Calculated properties

With MS1, we obtain for ScPtAuCu (space group Pmmm) (+1.5% biaxial strain in the (001) plane) an average DOS within approximately ±0.2 eV of the Fermi level of 0.450 states/eV per atom, an average Fermi velocity of 5.342 10⁵ m/s, a ΔE vs. the undeformed cell of 3.223 meV per atom and an average in-plane stress (σ_xx + σ_yy)/2 (tensile > 0) of 2.804 GPa. With PBEsol+D3, we obtain for CTe2 (carbon ditelluride) (space group P4_2/mnm) an atomic volume of 32 Å^3/atom. Calculations on HgIn4P4Se (space group R3m) with PBEsol yield a formation energy of -0.2 eV atom⁻¹. Calculations on Ge8H24N6NiO4 (space group P-1) with PBEsol+DMFT yield a largest long-lived d-shell local moment in the paramagnetic state of 1.801 μB and a maximum equal-time d-shell moment of 1.866 μB. With rigid-ion Morse (force field), we obtain for Li2BaSiO4 (lithium barium orthosilicate) (space group I-42m) (at the lattice parameters of Li2BaGeO4) an arithmetic mean of the Voigt and Reuss shear moduli of 27.77 GPa, a Hill-averaged Young's modulus of 72.04 GPa, a stiffness matrix element C11 of 91.97 GPa, a stiffness matrix element C12 of 66.27 GPa, a stiffness matrix element C13 of 27.97 GPa and a stiffness matrix element C33 of 106.4 GPa. With PBEsol, we obtain for Cs2InBiBr6 (space group Fm-3m) a directionally averaged hole effective mass (harmonic mean) of 0.035 mₑ. With r2SCAN, we obtain for Cu3AgAl4O8 (space group R-3m) a formation energy of -2.2 eV atom⁻¹. With PBEsol+DMFT, we obtain for HfTa2CrC3 (space group R3m) a largest long-lived d-shell local moment in the paramagnetic state of 0.609 μB, a maximum equal-time d-shell moment of 2.056 μB and a mass enhancement factor of 1.237. Calculations on Lu2SbBi (space group R-3m) with PBEsol yield a formation energy of -0.9 eV atom⁻¹. With PET-OMat-S+D3(BJ) (machine-learned potential), we obtain for CaGa4O7 (space group C2/c) (+1.5% shear deformation between [100] and [010]) a ΔE vs. the undeformed cell of 0.199 meV per atom and a τ of 0.331 GPa. With N12, we obtain for IrGe4 (space group P3_121) (under biaxial strain of -4.5% in the (0001) plane) an average DOS within approximately ±0.4 eV of the Fermi level of 0.261 states/eV per atom. Calculations on C4H2N2Se4 (space group P2_1/c) (external pressure of 4.5 GPa) with LDA yield an average DOS within approximately ±0.4 eV of the Fermi level of 0.262 states/eV per atom. With r2SCAN, we obtain for Cu2GaAlSe4 (space group Aem2) (+3.6% biaxial strain in the (001) plane) (remark: doubtful: the gap is so narrow that the bands may be crossed or inverted) a calculated bandgap energy of 0.1 eV. In the lab, unstrained CuAl0.5Ga0.5Se2 (alloy) shows a band gap of 2.21 eV (single crystal, 10 K, from A exciton series, wavelength-modulated reflectivity). Calculations on Zr2PtS6 (space group P-31m) with HSE06+BSE yield a median energy of optical transitions of 3.785 eV. With HSEsol, we obtain for La4Y3AlO12 (space group P-1) a calculated bandgap energy of 5.8 eV. Calculations on GaAl3P2As2 (space group Amm2) (under biaxial strain of -2.4% in the (010) plane) with PBEsol yield an atomic volume of 21 Å^3/atom.